Within PET-OMat-S+D3(BJ) (machine-learned potential), Ti3Si3N8 (P-6) is found to have an elastic tensor component C44 of 47.36 GPa, a Poisson's ratio (Hill) of 0.362, a polycrystalline longitudinal sound velocity of 8.630 km s⁻¹, a shear sound speed (polycrystalline) of 4.012 km s⁻¹ and a θD from elastic constants of 586.2 K.